polar orthorhombic (Pca21) HfO2 with Y on 6.25% of the cation sites and compensating vacancies on 1.56% of the O sites, (001) film at -3% biaxial strain, one quasi-random Hf30Y2O63 cell, uniform polarization reversal with oxygen crossing the cation planes, through Pbcm; PBEsol (remark: not checked against measurements); ferroelectric switching barrier 124.8 meV per formula unit; energy of the polarization-reversed state with respect to the starting state, for a fixed dopant arrangement 2.2 meV per formula unit; switched charge density along c divided by two (P_s) 66.5 μC cm⁻²
wurtzite AlN co-doped with Mg (8.33% of cation sites) and Ti (8.33% of cation sites), (0001) film at -1% biaxial strain, one quasi-random Al40Mg4Ti4N48 cell, lowest unconstrained path found for polarization reversal in 48 formula units; HSE06 on r2SCAN+rVV10 geometries (remark: not checked against measurements); ferroelectric switching barrier 79.9 meV per formula unit
wurtzite GaN with Lu on 33.3% of the cation sites, (0001) film at -3% biaxial strain, one quasi-random Ga32Lu16N48 cell, lowest unconstrained path found for polarization reversal in 48 formula units; r2SCAN (remark: not checked against measurements); ferroelectric switching barrier 71.0 meV per formula unit
wurtzite GaN with Mg on 8.33% of the cation sites and Ti on 8.33% of the cation sites, (0001) film at +2% biaxial strain, one quasi-random Ga40Mg4Ti4N48 cell, lowest unconstrained path found for polarization reversal in 48 formula units; HSE06 on r2SCAN+rVV10 geometries (remark: not checked against measurements); ferroelectric switching barrier 86.6 meV per formula unit
polar orthorhombic (Pca21) ZrO2 with Y on 3.12% of the cation sites, Gd on 3.12% of the cation sites and compensating vacancies on 1.56% of the O sites, stress-free, one quasi-random Zr30YGdO63 cell, uniform polarization reversal with the polar and spacer layers swapping roles; r2SCAN (remark: not checked against measurements); ferroelectric switching barrier 32.4 meV per formula unit; energy of the polarization-reversed state with respect to the starting state, for a fixed dopant arrangement 15.5 meV per formula unit; switched charge density along c divided by two (P_s) 45.3 μC cm⁻²
wurtzite AlN with Sr on 8.33% of the cation sites and Ti on 8.33% of the cation sites, stress-free, one quasi-random Al40Sr4Ti4N48 cell, lowest unconstrained path found for polarization reversal in 48 formula units; LDA (remark: not checked against measurements); ferroelectric switching barrier 73.7 meV per formula unit
Pca2₁ HfO2 with Sr on 6.25% and Nb on 12.5% of the cation sites, stress-free, one quasi-random Hf26Nb4Sr2O64 cell, uniform polarization reversal with oxygen crossing the cation planes, through Pbcm; HSE06 on r2SCAN+rVV10 geometries (remark: not checked against measurements); ferroelectric switching barrier 176.2 meV per formula unit
polar orthorhombic (Pca21) HfO2 with Sc on 6.25% of the cation sites and compensating vacancies on 1.56% of the O sites, (001) film at -1% biaxial strain, one quasi-random Hf30Sc2O63 cell, lowest unconstrained path found for polarization reversal in 32 formula units; LDA (remark: not checked against measurements; the path passes a structure below both polar states); ferroelectric switching barrier 32.1 meV per formula unit
wurtzite AlN with Mg on 8.33% of the cation sites and Zr on 8.33% of the cation sites, (0001) film at -2% biaxial strain, one quasi-random Al40Mg4Zr4N48 cell, uniform polarization reversal through the layered hexagonal structure; LDA (remark: not checked against measurements); ferroelectric switching barrier 446.2 meV per formula unit; energy of the polarization-reversed state with respect to the starting state, for a fixed dopant arrangement 5.8 meV per formula unit; switched charge density along c divided by two (P_s) 135.9 μC cm⁻²
wurtzite BeO with Mg on 25% of the cation sites, stress-free, one quasi-random Be36Mg12O48 cell, lowest unconstrained path found for polarization reversal in 48 formula units; LDA (remark: not checked against measurements); ferroelectric switching barrier 45.4 meV per formula unit
polar orthorhombic HfO2 (space group 29) with a cation-site Ce fraction of 12.5%, (001) film at 0% biaxial strain, one quasi-random Hf28Ce4O64 cell, uniform polarization reversal with the polar and spacer layers swapping roles; r2SCAN (remark: not checked against measurements); ferroelectric switching barrier 62.9 meV per formula unit; energy of the polarization-reversed state with respect to the starting state, for a fixed dopant arrangement 6.3 meV per formula unit; switched charge density along c divided by two (P_s) 46.6 μC cm⁻²
wurtzite AlN co-doped with Ca (16.7% of cation sites) and Ti (16.7% of cation sites), (0001) film at -1% biaxial strain, one quasi-random Al32Ca8Ti8N48 cell, lowest unconstrained path found for polarization reversal in 48 formula units; LDA (remark: not checked against measurements); ferroelectric switching barrier 60.9 meV per formula unit
wurtzite GaN with Zn on 8.33% of the cation sites and Ti on 8.33% of the cation sites, (0001) film at 0% biaxial strain, one quasi-random Ga40Zn4Ti4N48 cell, uniform polarization reversal through the layered hexagonal structure; HSE06 on r2SCAN+rVV10 geometries (remark: not checked against measurements); ferroelectric switching barrier 471.8 meV per formula unit
wurtzite GaN co-doped with Zn (37.5% of cation sites) and W (12.5% of cation sites), stress-free, one quasi-random Ga24Zn18W6N48 cell, lowest unconstrained path found for polarization reversal in 48 formula units; r2SCAN+rVV10 (remark: not checked against measurements; a structure has almost no gap, so the k-mesh may be too coarse); ferroelectric switching barrier 72.0 meV per formula unit
polar orthorhombic (Pca21) HfO2 with Mg on 3.12% of the cation sites, compensating vacancies on 1.56% of the O sites and uncompensated vacancies on 1.56% of the O sites, stress-free, one quasi-random Hf31MgO62 cell, uniform polarization reversal with oxygen crossing the cation planes, through Pbcm; HSE06 on r2SCAN+rVV10 geometries (remark: not checked against measurements); ferroelectric switching barrier 187.3 meV per formula unit
polar orthorhombic Hf0.5Zr0.5O2 (space group 29) with a cation-site Ce fraction of 12.5%, (111) film at -2% biaxial strain, one quasi-random Hf14Zr14Ce4O64 cell, uniform polarization reversal through the tetragonal structure; r2SCAN (remark: not checked against measurements); ferroelectric switching barrier 38.8 meV per formula unit; energy of the polarization-reversed state with respect to the starting state, for a fixed dopant arrangement 12.4 meV per formula unit; switched charge density along c divided by two (P_s) 49.8 μC cm⁻²
wurtzite AlN co-doped with Li (8.33% of cation sites) and Hf (16.7% of cation sites), stress-free, one quasi-random Al36Hf8Li4N48 cell, lowest unconstrained path found for polarization reversal in 48 formula units; r2SCAN (remark: not checked against measurements); ferroelectric switching barrier 65.0 meV per formula unit
Pca2₁ HfO2 with 3.12% Be on cation sites, compensated by vacancies on 1.56% of O sites, (111) film at +2% biaxial strain, one quasi-random Hf31BeO63 cell, uniform polarization reversal with oxygen crossing the cation planes, through Pbcm; LDA (remark: not checked against measurements); ferroelectric switching barrier 189.9 meV per formula unit; energy of the polarization-reversed state with respect to the starting state, for a fixed dopant arrangement 17.4 meV per formula unit; switched charge density along c divided by two (P_s) 74.9 μC cm⁻²
wurtzite AlN with Ca on 16.7% of the cation sites and Zr on 16.7% of the cation sites, (0001) film at -1% biaxial strain, one quasi-random Al32Ca8Zr8N48 cell, lowest unconstrained path found for polarization reversal in 48 formula units; r2SCAN+rVV10 (remark: not checked against measurements); ferroelectric switching barrier 26.3 meV per formula unit
AlN (wurtzite), Zr content 6.25% of cation sites, compensating cation vacancies 2.08% of cation sites, (0001) film at +1% biaxial strain, one quasi-random Al44Zr3N48 cell, lowest unconstrained path found for polarization reversal in 48 formula units; LDA (remark: not checked against measurements); ferroelectric switching barrier 74.7 meV per formula unit
Pca2₁ ZrO2 with 6.25% La on cation sites, compensated by vacancies on 1.56% of O sites, (001) film at +1% biaxial strain, one quasi-random Zr30La2O63 cell, uniform polarization reversal with oxygen crossing the cation planes, through Pbcm; r2SCAN+rVV10 (remark: not checked against measurements); ferroelectric switching barrier 129.9 meV per formula unit; energy of the polarization-reversed state with respect to the starting state, for a fixed dopant arrangement 5.6 meV per formula unit; switched charge density along c divided by two (P_s) 66.8 μC cm⁻²
Pca2₁ HfO2 with 6.25% Ca on cation sites, compensated by vacancies on 3.12% of O sites, (001) film at -2% biaxial strain, one quasi-random Hf30Ca2O62 cell, uniform polarization reversal with oxygen crossing the cation planes, through Pbcm; LDA (remark: not checked against measurements); ferroelectric switching barrier 129.1 meV per formula unit; energy of the polarization-reversed state with respect to the starting state, for a fixed dopant arrangement -0.1 meV per formula unit; switched charge density along c divided by two (P_s) 64.7 μC cm⁻²
wurtzite GaN with Sr on 12.5% of the cation sites and Ge on 12.5% of the cation sites, stress-free, one quasi-random Ga36Sr6Ge6N48 cell, uniform polarization reversal through the layered hexagonal structure; r2SCAN+rVV10 (remark: not checked against measurements); ferroelectric switching barrier 432.9 meV per formula unit; energy of the polarization-reversed state with respect to the starting state, for a fixed dopant arrangement -6.6 meV per formula unit; switched charge density along c divided by two (P_s) 126.2 μC cm⁻²
polar orthorhombic (Pca21) HfO2 with Ba on 3.12% of the cation sites and Mo on 3.12% of the cation sites, stress-free, one quasi-random Hf30BaMoO64 cell, uniform polarization reversal through the tetragonal structure; r2SCAN+rVV10 (remark: not checked against measurements); ferroelectric switching barrier 54.2 meV per formula unit; energy of the polarization-reversed state with respect to the starting state, for a fixed dopant arrangement -14.0 meV per formula unit; switched charge density along c divided by two (P_s) 52.4 μC cm⁻²
Pca2₁ HfO2 with Ca on 3.12% and W on 3.12% of the cation sites, stress-free, one quasi-random Hf30CaWO64 cell, uniform polarization reversal through the tetragonal structure; HSE06 on r2SCAN+rVV10 geometries (remark: not checked against measurements; probably an upper bound); ferroelectric switching barrier 59.9 meV per formula unit
polar orthorhombic (Pca21) ZrO2 with Sc on 3.12% of the cation sites and Cl on 1.56% of the anion sites, stress-free, one quasi-random Zr31ScO63Cl cell, uniform polarization reversal with oxygen crossing the cation planes, through Pbcm; r2SCAN (remark: not checked against measurements); ferroelectric switching barrier 126.4 meV per formula unit; energy of the polarization-reversed state with respect to the starting state, for a fixed dopant arrangement 0.0 meV per formula unit; switched charge density along c divided by two (P_s) 65.5 μC cm⁻²
wurtzite GaN co-doped with Li (2.08% of cation sites) and Si (4.17% of cation sites), stress-free, one quasi-random Ga45Si2LiN48 cell, uniform polarization reversal through the layered hexagonal structure; r2SCAN+rVV10 (remark: not checked against measurements); ferroelectric switching barrier 471.3 meV per formula unit; energy of the polarization-reversed state with respect to the starting state, for a fixed dopant arrangement -0.1 meV per formula unit; switched charge density along c divided by two (P_s) 134.9 μC cm⁻²
wurtzite Al0.75Sc0.25N with charge-compensating vacancies on 2.08% of cation sites and 2.08% of N sites, stress-free, one quasi-random Al35Sc12N47 cell, lowest unconstrained path found for polarization reversal in 48 formula units; r2SCAN (remark: not checked against measurements); ferroelectric switching barrier 54.1 meV per formula unit
wurtzite GaN co-doped with Be (25% of cation sites) and Si (25% of cation sites), stress-free, one quasi-random Ga24Be12Si12N48 cell, lowest unconstrained path found for polarization reversal in 48 formula units; r2SCAN (remark: not checked against measurements); ferroelectric switching barrier 90.6 meV per formula unit
polar orthorhombic (Pca21) Hf0.5Zr0.5O2 with Ba on 6.25% of the cation sites and compensating vacancies on 3.12% of the O sites, (001) film at +2% biaxial strain, one quasi-random Hf15Zr15Ba2O62 cell, lowest unconstrained path found for polarization reversal in 32 formula units; HSE06 on r2SCAN+rVV10 geometries (remark: not checked against measurements); ferroelectric switching barrier 27.8 meV per formula unit
polar orthorhombic (Pca21) Hf0.5Zr0.5O2 with N on 3.12% of the anion sites and compensating vacancies on 1.56% of the O sites, (111) film at -2% biaxial strain, one quasi-random Hf16Zr16O61N2 cell, uniform polarization reversal with oxygen crossing the cation planes, through Pbcm; r2SCAN+rVV10 (remark: not checked against measurements); ferroelectric switching barrier 154.1 meV per formula unit; energy of the polarization-reversed state with respect to the starting state, for a fixed dopant arrangement 22.4 meV per formula unit; switched charge density along c divided by two (P_s) 66.4 μC cm⁻²; spontaneous polarization in the film thickness direction 39.6 μC cm⁻²
wurtzite AlN co-doped with Ga (12.5% of cation sites) and Y (12.5% of cation sites), stress-free, one quasi-random Al36Ga6Y6N48 cell, uniform polarization reversal through the layered hexagonal structure; LDA (remark: not checked against measurements); ferroelectric switching barrier 204.7 meV per formula unit; energy of the polarization-reversed state with respect to the starting state, for a fixed dopant arrangement -1.8 meV per formula unit